{"formula": "α-GaN", "case": "Rh_Ga, charge -1, spin 3/2, about C3v symmetry, nucleus: Ga with 4 N at 1.93 to 1.95 Å, 6.38 Å from the atom with the most spin, mean of 6 alike", "xc": "HSE06", "remark": "the isotropic part lacks core polarization", "⁶⁹Ga A-tensor eigenvalue of least magnitude [MHz]": 1.88, "intermediate-magnitude principal value of the ⁶⁹Ga hyperfine tensor [MHz]": 1.93, "⁶⁹Ga A-tensor eigenvalue of largest magnitude [MHz]": 2.36}